orthorhombic CdMg₂Se₂Te (space group Cmc2₁)
functional: PET-OMAD-S+D3(BJ) (machine-learned potential)
bulk modulus: 46 GPa

tetragonal TaNbWMo (space group P4mm)
functional: SCAN+rVV10
density of states within about 0.2 eV of the Fermi level: 0.568 states/eV per atom
mean Fermi velocity: 7.651 10⁵ m/s

Au2GeSiS4 (space group Fmm2)
functional: LDA
lowest optical phonon at the zone centre (negative if imaginary): -32.17 cm⁻¹

orthorhombic RbKNaF₃ (space group Imm2)
functional: PBEsol
mean electronic relative permittivity: 1.994
long-wavelength refractive index (mean over directions): 1.412